Relaxed structures from a DFT study of Zn on Si's site at the 30° Shockley partial in Si (Fd-3m)

They can include metastable forms and reference structures, such as a clean host or a free molecule. Learned potentials proposed many of the starting structures, and made any amorphous part.

The defect in the perfect supercell (Si575Zn, charge -2), relaxed in r2SCAN:
576
Lattice="20.0042 -18.8602 0 20.0042 18.8602 0 0 0 15.3993" pbc="T T T"
Si 20.003 -16.504 -0.001
Si 22.224 -15.717 0
Si 15.558 -13.36 0
Si 22.227 -13.359 0
Si 17.781 -12.573 -0.001
Si 24.449 -12.572 -0.001
Si 11.113 -10.216 -0.001
Si 17.782 -10.215 0
Si 24.454 -10.214 0
Si 13.335 -9.43 -0.001
Si 20.005 -9.43 -0.001
Si 13.336 -7.072 -0.001
Si 20.005 -7.072 -0.001
Si 26.667 -7.065 0.012
Si 8.89 -6.285 -0.001
Si 15.558 -6.286 -0.001
Si 22.227 -6.287 -0.001
Si 8.89 -3.927 -0.001
Si 15.559 -3.928 -0.001
Si 22.231 -3.929 -0.001
Si 4.441 -3.143 -0.001
Si 11.113 -3.141 -0.001
Si 17.783 -3.144 -0.001
Si 4.444 -0.785 -0.001
Si 11.114 -0.783 -0.001
Si 17.783 -0.786 -0.001
Si 24.453 -0.788 -0.001
Si 31.109 -0.783 0.012
Si 6.666 0.002 -0.001
Si 13.336 0.004 -0.001
Si 20.006 0 -0.001
Si 6.669 2.36 -0.001
Si 20.004 2.358 -0.001
Si 26.673 2.355 -0.001
Si 33.339 2.353 0
Si 8.891 3.149 -0.001
Si 22.227 3.144 -0.001
Si 28.895 3.144 -0.001
Si 35.561 3.143 -0.001
Si 22.225 5.502 -0.002
Si 28.893 5.501 -0.001
Si 17.778 6.292 -0.001
Si 24.448 6.287 -0.001
Si 31.117 6.286 -0.001
Si 24.448 8.645 -0.001
Si 19.998 9.432 -0.001
Si 26.67 9.432 -0.001
Si 13.348 9.456 0.018
Si 26.671 11.79 -0.001
Si 15.538 12.553 0.018
Si 19.999 18.858 -0.001
Si 18.89 -15.719 1.924
Si 18.892 -13.361 1.924
Si 25.564 -13.356 1.923
Si 14.446 -12.573 1.924
Si 21.114 -12.574 1.924
Si 14.447 -10.216 1.924
Si 21.116 -10.216 1.925
Si 27.79 -10.209 1.92
Si 10.001 -9.429 1.924
Si 16.67 -9.43 1.924
Si 23.338 -9.429 1.924
Si 10.002 -7.071 1.923
Si 16.67 -7.072 1.924
Si 23.33 -7.071 1.931
Si 30.017 -7.062 1.905
Si 12.224 -6.285 1.923
Si 18.892 -6.287 1.924
Si 25.548 -6.289 1.928
Si 32.257 -6.307 1.909
Si 5.555 -3.927 1.924
Si 12.225 -3.928 1.924
Si 18.895 -3.93 1.924
Si 25.567 -3.93 1.924
Si 32.222 -3.943 1.905
Si 27.794 -3.151 1.913
Si 34.444 -3.153 1.915
Si 7.778 -3.142 1.924
Si 14.447 -3.141 1.924
Si 21.118 -3.144 1.924
Si 1.11 -0.786 1.924
Si 7.779 -0.784 1.924
Si 14.448 -0.784 1.924
Si 21.117 -0.786 1.924
Si 27.786 -0.791 1.924
Si 34.447 -0.794 1.92
Si 3.332 0.001 1.924
Si 10.002 0.003 1.924
Si 16.671 0.001 1.923
Si 23.341 -0.001 1.923
Si 30.004 0.013 1.928
Si 36.669 -0.005 1.922
Si 3.335 2.359 1.924
Si 10.003 2.36 1.924
Si 16.67 2.358 1.923
Si 23.339 2.357 1.923
Si 30.001 2.366 1.93
Si 36.672 2.353 1.923
Si 5.557 3.147 1.924
Si 12.225 3.149 1.924
Si 18.893 3.145 1.923
Si 25.562 3.143 1.923
Si 32.228 3.143 1.924
Si 12.225 5.507 1.92
Si 18.89 5.503 1.923
Si 25.56 5.5 1.924
Si 32.228 5.5 1.925
Si 7.782 6.293 1.922
Si 14.454 6.28 1.933
Si 21.113 6.289 1.923
Si 27.783 6.288 1.924
Si 14.445 8.63 1.921
Si 21.112 8.647 1.923
Si 27.782 8.646 1.924
Si 10.009 9.44 1.915
Si 16.665 9.434 1.925
Si 23.336 9.431 1.924
Si 16.683 11.795 1.921
Si 23.337 11.789 1.923
Si 18.902 12.571 1.933
Si 25.559 12.575 1.923
Si 18.888 14.929 1.92
Si 21.11 15.716 1.924
Si 20.003 -16.504 3.849
Si 22.225 -15.716 3.849
Si 15.557 -13.362 3.849
Si 22.228 -13.358 3.849
Si 17.779 -12.575 3.849
Si 24.451 -12.571 3.849
Si 11.112 -10.215 3.849
Si 17.781 -10.217 3.85
Si 24.453 -10.213 3.849
Si 13.335 -9.429 3.849
Si 20.003 -9.431 3.85
Si 26.677 -9.427 3.846
Si 13.334 -7.072 3.849
Si 26.676 -7.068 3.846
Si 8.891 -6.285 3.848
Si 15.556 -6.286 3.848
Si 28.905 -6.291 3.837
Si 8.89 -3.927 3.849
Si 15.559 -3.928 3.849
Si 22.229 -3.929 3.85
Si 28.899 -3.932 3.845
Si 35.556 -3.933 3.844
Si 31.125 -3.151 3.837
Si 4.443 -3.142 3.849
Si 11.113 -3.141 3.849
Si 17.783 -3.145 3.848
Si 24.454 -3.145 3.848
Si 4.445 -0.784 3.849
Si 11.114 -0.784 3.849
Si 17.783 -0.788 3.847
Si 24.451 -0.787 3.85
Si 31.115 -0.791 3.846
Si 37.782 -0.79 3.847
Si 6.668 0.003 3.849
Si 13.336 0.003 3.849
Si 20.005 0 3.848
Si 26.675 -0.003 3.848
Si 33.338 -0.005 3.846
Si 6.669 2.361 3.849
Si 13.336 2.36 3.849
Si 20.004 2.358 3.848
Si 26.672 2.356 3.849
Si 33.338 2.353 3.849
Si 8.892 3.149 3.849
Si 22.227 3.144 3.848
Si 35.56 3.14 3.849
Si 8.893 5.506 3.848
Si 22.226 5.501 3.848
Si 11.116 6.294 3.847
Si 17.781 6.288 3.85
Si 24.449 6.287 3.848
Si 31.116 6.288 3.849
Si 17.778 8.647 3.847
Si 24.449 8.645 3.848
Si 11.115 8.653 3.844
Si 13.341 9.434 3.845
Si 20.003 9.431 3.85
Si 26.671 9.433 3.848
Si 13.326 11.795 3.848
Si 26.674 11.79 3.847
Si 15.556 12.568 3.845
Si 22.225 14.932 3.849
Si 17.775 15.712 3.847
Si 20 18.858 3.849
Si 19.999 -7.073 3.852
Si 22.22 -6.287 3.853
Si 15.562 3.138 3.853
Si 28.892 3.15 3.853
Si 15.561 5.492 3.853
Si 28.892 5.506 3.852
Si 20.013 11.789 3.853
Si 22.233 12.574 3.853
Si 18.89 -15.719 5.774
Si 18.892 -13.361 5.774
Si 25.564 -13.356 5.774
Si 14.445 -12.575 5.774
Si 21.115 -12.573 5.774
Si 14.446 -10.217 5.774
Si 21.117 -10.215 5.774
Si 27.788 -10.21 5.774
Si 10.001 -9.428 5.774
Si 16.668 -9.43 5.774
Si 23.34 -9.429 5.774
Si 10.001 -7.071 5.774
Si 16.665 -7.073 5.774
Si 23.34 -7.071 5.774
Si 30.007 -7.067 5.774
Si 12.224 -6.285 5.774
Si 18.886 -6.287 5.774
Si 25.566 -6.288 5.774
Si 32.236 -6.291 5.773
Si 5.557 -3.927 5.774
Si 12.225 -3.928 5.774
Si 18.893 -3.929 5.774
Si 25.566 -3.93 5.774
Si 32.224 -3.932 5.774
Si 34.449 -3.15 5.774
Si 7.779 -3.141 5.774
Si 14.447 -3.142 5.774
Si 21.117 -3.143 5.774
Si 27.791 -3.149 5.774
Si 1.109 -0.787 5.774
Si 7.78 -0.783 5.774
Si 14.448 -0.785 5.774
Si 21.116 -0.786 5.774
Si 27.785 -0.79 5.774
Si 34.447 -0.791 5.774
Si 3.332 0.001 5.774
Si 10.003 0.004 5.774
Si 16.673 -0.006 5.774
Si 23.339 0 5.774
Si 30.009 -0.004 5.774
Si 36.67 -0.004 5.774
Si 16.674 2.348 5.774
Si 3.334 2.359 5.774
Si 10.003 2.361 5.774
Si 23.337 2.358 5.774
Si 30.004 2.355 5.774
Si 36.672 2.354 5.774
Si 5.557 3.146 5.774
Si 12.226 3.148 5.774
Si 18.894 3.143 5.774
Si 25.561 3.143 5.774
Si 32.227 3.141 5.774
Si 12.225 5.506 5.774
Si 18.893 5.501 5.774
Si 25.559 5.501 5.774
Si 32.227 5.499 5.774
Si 7.782 6.292 5.774
Si 14.45 6.289 5.774
Si 21.116 6.287 5.774
Si 27.78 6.294 5.774
Si 14.443 8.648 5.773
Si 21.116 8.645 5.774
Si 27.781 8.65 5.774
Si 10.008 9.435 5.774
Si 16.668 9.432 5.773
Si 23.338 9.431 5.774
Si 16.666 11.792 5.773
Si 23.348 11.789 5.774
Si 18.892 12.571 5.774
Si 25.567 12.575 5.774
Si 18.889 14.93 5.774
Si 21.112 15.716 5.774
Si 20.003 -16.504 7.699
Si 22.225 -15.716 7.699
Si 15.557 -13.362 7.699
Si 22.228 -13.358 7.699
Si 17.779 -12.575 7.699
Si 24.451 -12.571 7.7
Si 11.112 -10.215 7.699
Si 17.781 -10.217 7.699
Si 24.453 -10.213 7.699
Si 13.335 -9.429 7.699
Si 20.003 -9.431 7.699
Si 26.677 -9.427 7.701
Si 13.334 -7.072 7.7
Si 19.999 -7.073 7.696
Si 26.677 -7.068 7.701
Si 8.891 -6.285 7.7
Si 15.556 -6.286 7.7
Si 22.22 -6.287 7.695
Si 28.905 -6.291 7.71
Si 8.89 -3.927 7.699
Si 15.559 -3.928 7.699
Si 22.229 -3.929 7.698
Si 28.899 -3.932 7.702
Si 35.556 -3.933 7.703
Si 31.125 -3.152 7.71
Si 4.443 -3.142 7.699
Si 11.113 -3.141 7.699
Si 17.782 -3.145 7.7
Si 24.454 -3.145 7.7
Si 4.445 -0.784 7.699
Si 11.114 -0.784 7.699
Si 17.783 -0.788 7.7
Si 24.451 -0.787 7.698
Si 31.115 -0.791 7.701
Si 37.782 -0.79 7.7
Si 6.668 0.003 7.699
Si 13.336 0.003 7.699
Si 20.005 0 7.7
Si 26.675 -0.003 7.7
Si 33.338 -0.005 7.701
Si 6.669 2.361 7.699
Si 13.336 2.36 7.699
Si 20.004 2.358 7.699
Si 26.672 2.356 7.698
Si 33.338 2.353 7.699
Si 8.892 3.148 7.699
Si 15.562 3.138 7.694
Si 22.227 3.144 7.699
Si 35.56 3.14 7.699
Si 28.892 3.15 7.695
Si 8.893 5.506 7.7
Si 15.561 5.492 7.694
Si 22.226 5.501 7.7
Si 28.892 5.506 7.696
Si 11.116 6.294 7.7
Si 17.781 6.288 7.697
Si 24.449 6.287 7.699
Si 31.116 6.288 7.699
Si 17.778 8.647 7.7
Si 24.449 8.645 7.699
Si 11.115 8.653 7.703
Si 13.341 9.434 7.702
Si 20.003 9.431 7.697
Si 26.671 9.433 7.7
Si 13.325 11.795 7.697
Si 20.013 11.789 7.694
Si 26.674 11.79 7.701
Si 15.556 12.568 7.702
Si 22.233 12.574 7.694
Si 22.225 14.932 7.699
Si 17.775 15.712 7.7
Si 20 18.858 7.699
Si 18.89 -15.719 9.624
Si 18.892 -13.361 9.624
Si 25.564 -13.356 9.624
Si 14.446 -12.573 9.624
Si 21.114 -12.574 9.624
Si 14.447 -10.216 9.624
Si 21.116 -10.216 9.623
Si 27.79 -10.209 9.627
Si 10.001 -9.429 9.624
Si 16.67 -9.43 9.624
Si 23.338 -9.43 9.624
Si 10.002 -7.071 9.625
Si 16.67 -7.072 9.624
Si 23.329 -7.071 9.617
Si 30.018 -7.062 9.643
Si 12.224 -6.285 9.625
Si 18.892 -6.287 9.624
Si 25.548 -6.289 9.62
Si 32.258 -6.307 9.637
Si 5.555 -3.927 9.624
Si 12.225 -3.928 9.624
Si 18.895 -3.93 9.624
Si 25.567 -3.93 9.623
Si 32.222 -3.944 9.643
Si 27.795 -3.151 9.635
Si 34.445 -3.153 9.632
Si 7.778 -3.142 9.624
Si 14.447 -3.141 9.624
Si 21.118 -3.144 9.624
Si 1.11 -0.786 9.624
Si 7.779 -0.784 9.624
Si 14.448 -0.784 9.624
Si 21.117 -0.786 9.624
Si 27.787 -0.791 9.623
Si 34.447 -0.794 9.627
Si 3.332 0.001 9.624
Si 10.002 0.003 9.624
Si 16.671 0.001 9.624
Si 23.341 -0.001 9.624
Si 30.004 0.013 9.619
Si 36.669 -0.005 9.626
Si 3.335 2.359 9.624
Si 10.003 2.36 9.624
Si 16.67 2.358 9.624
Si 23.339 2.357 9.624
Si 30.001 2.366 9.617
Si 36.672 2.353 9.624
Si 5.557 3.147 9.624
Si 12.225 3.149 9.624
Si 18.892 3.145 9.624
Si 25.562 3.143 9.624
Si 32.228 3.143 9.624
Si 12.225 5.507 9.627
Si 18.89 5.503 9.624
Si 25.56 5.501 9.624
Si 32.228 5.5 9.623
Si 7.782 6.293 9.626
Si 14.454 6.28 9.614
Si 21.113 6.289 9.624
Si 27.783 6.288 9.624
Si 14.445 8.63 9.625
Si 21.112 8.647 9.624
Si 27.782 8.646 9.624
Si 10.009 9.44 9.633
Si 16.665 9.434 9.621
Si 23.336 9.431 9.624
Si 16.683 11.794 9.625
Si 23.337 11.789 9.624
Si 18.901 12.57 9.614
Si 25.559 12.575 9.625
Si 18.888 14.929 9.627
Si 21.11 15.716 9.624
Si 20.003 -16.504 11.549
Si 22.224 -15.717 11.549
Si 15.558 -13.36 11.548
Si 22.227 -13.359 11.548
Si 17.781 -12.573 11.549
Si 24.449 -12.572 11.549
Si 11.113 -10.216 11.549
Si 17.782 -10.216 11.549
Si 24.454 -10.214 11.548
Si 13.335 -9.43 11.549
Si 20.005 -9.43 11.549
Si 13.336 -7.072 11.549
Si 20.005 -7.072 11.549
Si 26.667 -7.065 11.535
Si 8.89 -6.285 11.549
Si 15.558 -6.286 11.549
Si 22.227 -6.287 11.549
Si 8.89 -3.927 11.549
Si 15.559 -3.928 11.549
Si 22.231 -3.929 11.549
Si 4.441 -3.143 11.549
Si 11.113 -3.141 11.549
Si 17.783 -3.144 11.549
Si 24.455 -3.146 11.55
Si 4.444 -0.785 11.549
Si 11.114 -0.783 11.549
Si 17.783 -0.786 11.549
Si 24.453 -0.788 11.549
Si 31.109 -0.784 11.535
Si 6.666 0.002 11.549
Si 13.336 0.004 11.549
Si 20.006 0 11.549
Si 26.677 -0.004 11.55
Si 6.669 2.359 11.549
Si 13.335 2.362 11.549
Si 20.004 2.358 11.549
Si 26.673 2.355 11.548
Si 33.339 2.353 11.548
Si 8.891 3.149 11.548
Si 15.559 3.148 11.549
Si 22.227 3.144 11.549
Si 28.895 3.144 11.549
Si 35.561 3.143 11.549
Si 22.225 5.502 11.549
Si 28.894 5.501 11.549
Si 11.115 6.306 11.55
Si 17.778 6.292 11.548
Si 24.448 6.287 11.549
Si 31.117 6.286 11.549
Si 24.448 8.645 11.549
Si 19.998 9.432 11.548
Si 26.67 9.432 11.549
Si 13.348 9.455 11.528
Si 26.671 11.79 11.549
Si 15.539 12.554 11.528
Si 22.222 12.573 11.549
Si 22.223 14.931 11.549
Si 17.763 15.709 11.55
Si 19.999 18.857 11.548
Si 26.674 -9.425 11.552
Si 28.888 -6.306 11.576
Si 28.915 -3.943 11.553
Si 35.547 -3.943 11.562
Si 31.134 -3.13 11.576
Si 37.782 -0.791 11.55
Si 33.336 -0.004 11.552
Si 8.894 5.506 11.551
Si 15.555 5.505 11.55
Si 11.121 8.664 11.562
Si 17.773 8.65 11.55
Si 13.326 11.794 11.57
Si 19.999 11.791 11.55
Si 18.895 -15.71 13.474
Si 18.897 -13.355 13.474
Si 25.556 -13.368 13.474
Si 14.446 -12.574 13.474
Si 21.118 -12.57 13.474
Si 14.447 -10.217 13.474
Si 21.12 -10.213 13.474
Si 27.786 -10.229 13.473
Si 10.001 -9.429 13.474
Si 16.67 -9.43 13.474
Si 23.342 -9.427 13.474
Si 29.984 -9.404 13.473
Si 10.002 -7.072 13.474
Si 16.67 -7.072 13.474
Si 23.343 -7.069 13.473
Si 30.024 -7.065 13.474
Si 12.224 -6.285 13.474
Si 18.892 -6.287 13.474
Si 25.566 -6.29 13.473
Zn 32.228 -6.286 13.473
Si 5.555 -3.927 13.474
Si 12.225 -3.928 13.474
Si 18.895 -3.929 13.474
Si 25.57 -3.931 13.473
Si 32.227 -3.949 13.474
Si 27.797 -3.152 13.473
Si 7.777 -3.141 13.474
Si 14.447 -3.141 13.474
Si 21.118 -3.144 13.474
Si 34.419 -3.131 13.473
Si 1.106 -0.79 13.473
Si 7.779 -0.783 13.474
Si 14.448 -0.784 13.474
Si 21.118 -0.786 13.473
Si 27.789 -0.793 13.473
Si 34.465 -0.784 13.473
Si 3.328 -0.004 13.474
Si 10.002 0.005 13.474
Si 16.671 0.001 13.473
Si 23.341 -0.001 13.473
Si 30.012 -0.003 13.473
Si 36.676 0.012 13.473
Si 3.33 2.353 13.474
Si 10.003 2.362 13.474
Si 16.67 2.358 13.473
Si 23.339 2.357 13.473
Si 30.005 2.353 13.473
Si 36.681 2.365 13.473
Si 5.55 3.138 13.474
Si 18.892 3.146 13.473
Si 25.562 3.142 13.473
Si 32.228 3.141 13.473
Si 12.225 3.153 13.474
Si 12.225 5.511 13.473
Si 18.889 5.504 13.473
Si 25.56 5.5 13.473
Si 32.228 5.498 13.474
Si 7.768 6.28 13.473
Si 14.446 6.305 13.473
Si 21.113 6.289 13.473
Si 27.782 6.289 13.473
Si 21.111 8.647 13.473
Si 27.782 8.646 13.473
Si 14.43 8.662 13.473
Si 16.658 9.439 13.473
Si 23.335 9.431 13.473
Si 16.646 11.797 13.473
Si 23.337 11.789 13.473
Si 18.874 12.569 13.473
Si 25.559 12.575 13.474
Si 18.882 14.927 13.473
Si 21.105 15.713 13.473
Si 26.674 -9.426 15.394
Si 28.887 -6.306 15.372
Si 28.914 -3.943 15.394
Si 35.547 -3.944 15.384
Si 24.455 -3.146 15.397
Si 31.133 -3.13 15.372
Si 37.782 -0.791 15.396
Si 26.677 -0.004 15.397
Si 33.337 -0.003 15.394
Si 13.336 2.362 15.398
Si 15.559 3.148 15.397
Si 8.894 5.506 15.396
Si 15.555 5.505 15.396
Si 11.115 6.306 15.397
Si 11.122 8.664 15.385
Si 17.773 8.65 15.396
Si 13.325 11.795 15.375
Si 19.999 11.791 15.396
Si 22.222 12.573 15.398
Si 22.223 14.931 15.398
Si 17.763 15.709 15.397
